Within r2SCAN+U, K4MnNp3O12 (Im-3m) is found to have an EFG V_zz (K) of -0.166 ×10²¹ V/m², a (V_xx − V_yy)/V_zz at the K site of 0.00, an absolute value of the nuclear quadrupole coupling constant of potassium of 0.243 MHz, a highest pure quadrupole resonance frequency of potassium of 0.121 MHz and an EFG V_zz (Mn) of 0.00 ×10²¹ V/m².

Within r2SCAN+U shifted to the HSE06 gap, pyrochlore Hg2Ni2SF6 is found to have a long-wavelength refractive index of 1.88, a clamped-ion dielectric permittivity ε(∞) of 3.52, a 589 nm refractive index of 1.92, an Abbe number of 31, a photon energy at which the direct absorption coefficient reaches 1 μm⁻¹ of 4.30 eV and a computed absorption onset relative to the band gap of 1.14 eV.

Within r2SCAN+rVV10, C16H12BrClO2S (P-1, #2) is found to have a number of 2p electrons per carbon atom in filled states of 2.7, an occupied C 2p band center relative to the valence band maximum of -4.80 eV, a number of 1s electrons per hydrogen atom in filled states of 0.7, an occupied H 1s band center relative to the valence band maximum of -5.34 eV, a number of 2p electrons per oxygen atom in filled states of 4.4 and an occupied O 2p band center relative to the valence band maximum of -3.98 eV.

NbCo4Ga3 (R-3m) was studied in r2SCAN meta-GGA, where its elastic constant C11 equals 310 GPa, its elastic constant C12 equals 126 GPa, its elastic constant C13 equals 121 GPa, its elastic constant C33 equals 309 GPa, its elastic constant C44 equals 72.1 GPa and its elastic constant C14 equals -20.0 GPa.

Within r2SCAN meta-GGA, Mg3PdAg2 (P4/mmm, #123) is found to have an interband part of Im ε(ω) at a photon energy of 0.5 eV of 60, an interband part of Im ε(ω) at a photon energy of 0.75 eV of 41, an interband part of Im ε(ω) at a photon energy of 1 eV of 14, an interband part of Im ε(ω) at a photon energy of 1.25 eV of 6.1, an interband part of Im ε(ω) at a photon energy of 1.5 eV of 4.1 and an interband part of Im ε(ω) at a photon energy of 2 eV of 7.5.

Ag6I5Cl (P3m1, #156) was studied in r2SCAN+rVV10, where its mean net atomic charge of Ag from Bader analysis equals 0.35 e, its mean net atomic charge of I from Bader analysis equals -0.30 e and its mean net atomic charge of Cl from Bader analysis equals -0.58 e.

BeIn2Br4 (P21/m, #11) was studied in r2SCAN + SOC, where its spin splitting of the valence band equals 0.00 meV, its VB spin-splitting coefficient α equals 0.00 eV Å, its spin splitting Δ_CB equals 0.00 meV and its spin-splitting coefficient α for conduction electrons equals 0.00 eV Å.

Li4ZnN3H3 (Imm2, #44) was studied in r2SCAN meta-GGA, where its mean net atomic charge of Li from Bader analysis equals 0.87 e, its mean net atomic charge of Zn from Bader analysis equals 1.00 e, its mean net atomic charge of N from Bader analysis equals -1.76 e and its mean net atomic charge of H from Bader analysis equals 0.27 e.

Within r2SCAN meta-GGA, CoNiGe (P63/mmc, #194) is found to have a heat of formation of -0.13 eV per atom.

Within r2SCAN meta-GGA, V4NiRu5 (P4/mmm) is found to have an average interband contribution to Im(ε) in the 800–2500 nm range of 61.

YNb3Se6 (P63/mcm, #193) was studied in r2SCAN meta-GGA, where its density of states effective mass for electrons equals 1.0 m_e, its effective density of states in the conduction band at room temperature equals 2.6e+19 per cm³, its energy of the next conduction band above the lowest one equals 0.40 eV, its hole mass equals 0.57 m_e, its m*_DOS,h equals 0.56 m_e and its effective density of states for holes at room temperature equals 1.1e+19 per cm³.

NbPtGa2 (P4/mmm) was studied in r2SCAN meta-GGA, where its G-modulus equals 57.8 GPa, its Young's modulus equals 156 GPa, its transverse contraction ratio equals 0.35, its D_calc equals 11.4 g/cm^3, its bulk modulus (K) equals 176 GPa and its universal elastic anisotropy index equals 0.22.

Within r2SCAN meta-GGA, TlScMo2O8 (P-3m1) is found to have a density of states effective mass for electrons of 3.5 m_e, an effective density of states in the conduction band at room temperature of 1.6e+20 per cm³, an energy of the next conduction band above the lowest one of 0.00 eV, a hole mass of 1.9 m_e, a m*_DOS,h of 2.6 m_e and an effective density of states for holes at room temperature of 1.1e+20 per cm³.

Within r2SCAN meta-GGA, rosiaite (lead metaantimonate) is found to have an electron effective mass in the ab plane of 0.39 m_e and an effective electron mass in the c direction of 0.59 m_e.

Within r2SCAN meta-GGA, RhIr2 (P-3m1, #164) is found to have a ρλ along the worst axis of 5.10 ×10⁻¹⁶ Ω m².

Within r2SCAN+rVV10, Rb3YAc2Se6 (C2/m, #12) is found to have a heat of formation of -2.06 eV per atom.

Within r2SCAN meta-GGA, Cm2O2S (P-3m1) is found to have an energy above the convex hull of 0.0 meV atom⁻¹, a crystal binding energy relative to isolated atoms of 6.50 eV per atom, a D_calc of 10.36 g/cm^3, a total magnetic moment of 0.00 μB per formula unit and a SOC-corrected formation energy of -3.242 eV per atom.

Within r2SCAN shifted to the HSE06 gap + SOC, CsHIF7 (P-1, #2) is found to have a principal refractive index at 589 nm (axis inclined 58° to c) of 1.53, an index of refraction at 34° to the a-axis for a wavelength of 589 nm of 1.57 and a refractive index n at 21° from [010] (λ = 589 nm) of 1.61.

Within r2SCAN+rVV10, AgSbBr6 (P42/m, #84) is found to have an energy above the convex hull of 0.0 meV atom⁻¹, a crystal binding energy relative to isolated atoms of 2.32 eV per atom, a D_calc of 4.97 g/cm^3 and a SOC-corrected formation energy of -0.457 eV per atom.

Y3Ni2In3 (P-62m, #189) was studied in r2SCAN meta-GGA, where its number of 4d electrons per yttrium atom in filled states equals 2.2, its normalized first moment of the occupied Y 4d projected density of states about E_F equals -2.05 eV, its number of 3d electrons per nickel atom in filled states equals 8.9, its normalized first moment of the occupied Ni 3d projected density of states about E_F equals -1.70 eV, its number of 5s electrons per indium atom in filled states equals 1.1 and its normalized first moment of the occupied In 5s projected density of states about E_F equals -5.79 eV.

Zn2Ni3O8 (C2/m, #12) was studied in GW (G0W0 from r2SCAN), where its computed smallest valence-to-conduction band separation at the same k-point equals 1.86 eV, its quasiparticle renormalization factor Z at the VBM equals 0.66, its CBM quasiparticle weight Z equals 0.67, its computed electronic band gap E_g with SOC included equals 1.83 eV and its computed minimum direct band gap with spin-orbit coupling equals 1.86 eV.

Cu2AgIn (Fm-3m, #225) was studied in r2SCAN meta-GGA, where its interband part of Im ε(ω) at a photon energy of 3 eV equals 13 and its interband part of Im ε(ω) at a photon energy of 5 eV equals 3.9.

Within r2SCAN meta-GGA, Ti3Fe2Ni (P4/mmm, #123) is found to have a mean atomic volume of 13.3 Å³/atom.

Within r2SCAN meta-GGA, Ba2PdAl7 (P-4m2, #115) is found to have an unscreened Drude plasma energy of 3.86 eV, a minimum unscreened plasma energy over polarizations of 2.94 eV, a lowest bulk plasmon energy of 11.79 eV, a solar absorptivity of the opaque material of 41 %, a T_lum (film thickness 10 nm) of 19 % and a bandwidth of hyperbolic dispersion of 0.00 eV.